Computed values

Si2H6 adsorbed on Si(111)-(1×1)-H with monolayer H termination of the top Si atoms, coverage 0.87 × 10¹⁴ cm⁻², molecular state
functional: r2SCAN+rVV10
shortest nonbonded distance from Si of the adsorbed species to H of the substrate surface: 2.92 Å
largest change in d(Si–Si) from the free to the adsorbed molecule: 0.004 Å
largest-magnitude change in Si-H bond length on adsorption (signed): 0.001 Å